Formula & Space group & System & Theory & Remark & Highest phonon wavenumber at q = 0 (without LO–TO splitting) [cm⁻¹] \\
\hline
hexagonal CaPdO$_{3}$ & P6$_{3}$mc & - & SevenNet-0 (machine-learned potential) & without LO-TO splitting & 656 \\
tetragonal Pt$_{5}$Mg & P4/mmm & on the lattice of Pt5Ag & HSE12 & without LO-TO splitting & 289 \\